HCOOH* → COOH* + H* on Ru(0001) precovered with 1.3 hfac nm⁻² (1.59 nm² cell, hfac: hexafluoroacetylacetonate) was studied in harmonic transition-state theory on r2SCAN+rVV10//rev-vdW-DF2 (remark: the same calculation in rev-vdW-DF2 missed its lab check on clean surfaces' barriers), where its log10 of the reverse rate constant in s⁻¹ at 300 °C, per site at unit coverages equals 5.6.